Computed values

The (111) surface of MgAg2Cd [Fm-3m] was studied in DFT (r2SCAN), where its surface energy per unit area equals 1.0 J/m2. Within Boltzmann equation in r2SCAN, monoclinic Cu2GeS3 [Cc] is found to have a max-to-min anisotropy ratio of the phonon thermal conductivity at 300 K from r²SCAN BTE calculations of 1.12, a lowest principal lattice thermal conductivity at 300 K from the phonon Boltzmann equation with r2SCAN force constants of 5.77 W/(m K), a mean relative phonon linewidth at 300 K (BTE, r2SCAN) of 3.44 % and a r2SCAN direction-averaged lattice thermal conductivity κ_L at 300 K of 6.08 W/(m K). Measurements on Cu2GeS3 (Cc) find a thermal conductivity of 1.2 W/(m K) (polycrystal, 298 K). LiLa(CN2)2 [P21/m] was studied in DFT (r2SCAN), where its ε_elec from r2SCAN equals 4.02. LiPbHoSe3 [Pnma] was studied in r2SCAN+rVV10 with the gap of HSE06, with independent particles, where its imaginary part of the film's refractive index at 248 nm equals 2.76 and its film n at 248 nm equals 2.41. Zn4TeSe3 [R3m] was studied in r2SCAN+rVV10, where its lattice thermal conductivity κ_a at 300 K from r2SCAN BTE calculations equals 13.11 W/(m K), its lattice thermal cond. κ_latt ∥ b (T = 300 K, r2SCAN, Boltzmann eq.) equals 13.11 W/(m K), its κ_ph ∥ c (300 K, BTE, r2SCAN) equals 10.23 W/(m K), its κ-weighted median phonon MFP (r2SCAN, BTE, 300 K) equals 122.9 nm, its isotope-pure κ_ph at T = 300 K, averaged over directions (BTE, r2SCAN) equals 12.69 W/(m K) and its fractional four-phonon contribution to the inverse lifetime of heat-carrying phonons at 300 K from Boltzmann transport theory at the r2SCAN level equals 17.0 %. LaMg4Ni [P-62m] was studied in DFT (r2SCAN) (remark: the magnetic order is undecided), where its magnetization M equals 0.1 μ_B/atom. Within G0W0 with spin-orbit coupling, Ba3Ir(CN)3 [P63/m] is found to have a theoretical band gap of 1.5 eV. Within PBEsol, on the structure from HSEsol, sulvanite copper niobium selenide [P-43m] is found to have a clamped-ion dielectric permittivity within GGA-PBEsol of 7.47. chalcopyrite silver gallium diselenide was studied in Boltzmann equation in r2SCAN, where its relative coherence contribution to the lattice thermal conductivity at 300 K (BTE, r2SCAN) equals 15.29 %, its r2SCAN anisotropy ratio (max/min) of the lattice thermal conductivity κ_L at 300 K equals 1.11, its lattice thermal conductivity along the least conductive direction at 300 K (r2SCAN) equals 0.75 W/(m K), its r2SCAN average phonon linewidth-to-frequency ratio at 300 K equals 5.1 % and its orientation-averaged phonon thermal conductivity at 300 K from r²SCAN Boltzmann transport calculations equals 0.81 W/(m K). Experiment gives it a thermal conductivity of 0.011 W/(cm K) (chalcopyrite, single crystal). La2Al7 (112) [C2/m] was studied in DFT (r2SCAN), where its work function equals 3.8 eV. NbPd5Ag2 [I4/mmm] was studied in anisotropic Eliashberg theory in r2SCAN, where its anisotropic Migdal–Eliashberg critical temperature T_c calculated with r²SCAN equals 0.0 K. Mo6Fe11C5 [C2/m] was studied in r2SCAN+DMFT at 600 K with a fixed double counting, paramagnetic, with an assumed rate for phonons, where its dc resistivity ρ at T = 600 K (DMFT) equals 92 uOhm cm and its Seebeck coefficient S of the paramagnetic phase at T = 600 K from DMFT equals 1 uV/K.